Formula; Space group; System; Functional; Calculated electronic band gap [eV]; lab value
Rb2MgFeH6; P-3m1; (11-20) surface, 11.9 Å film; LAK; 1.1; -
Hf2NbCN2; I4mm; (100) surface, 9.5 Å film; rev-vdW-DF2; 0.0; -
NbCuAl(100) surface; I4mm; d_slab = 4.3 Å; HISS; 0.0; -
Ga₂Al₂BAs₅; R3m; -; HISS; 1.1; -
MgAuZn₂(100) surface; I4/mmm; d_slab = 10.1 Å; HISS+SOC; 0.0; -
Rb₂PdH₄; P4₂/mnm; -; HISS; 4.9; -
Ti₂ZrRh₃; P4/mmm; -; HSE06; 0.0; -
Cd₄Se₃Te(112̄0) surface; R3m; d_slab = 4.4 Å; HISS; 3.0; -
Lu₂SeS; P4/mmm; -; HSE06; 0.0; -
D03 Fe₃Ge(110) surface; -; d_slab = 6.0 Å; MGGAC; 0.0; -
Ta₅W₄Mo(101) surface; P4/mmm; d_slab = 12.6 Å; HSE06; 0.0; -
AsSBr; P21/m; sheet, 2 layers; HSE06+D3; 2.1; bulk AsSBr (phase not stated): band gap = 2.5 eV (temperature dependence of conductivity)